crystal & space group & method & remark & result \\
\hline
Al2CO & I-42d & r²SCAN & - & hole effective mass m_h* harmonically averaged over directions 1.318 m0 \\
As2Cd2PSbSi2 & C2 & r²SCAN & - & hole effective mass m_h* harmonically averaged over directions 0.160 m0; largest normal-mode wavenumber at the simulation cell's Brillouin-zone center 446.5 cm-1; mixing enthalpy with respect to C2 Cd2Si2PAs3 and C2 Cd2Si2PSb3 9.219 meV atom⁻¹ \\
Cs2NbO4Rb & I-42m & LDA & - & hole effective mass m_h* harmonically averaged over directions 1.959 m0 \\
K2ZrWO6 & Fm-3m & LDA & doubtful & hole effective mass m_h* harmonically averaged over directions 1.484 m0 \\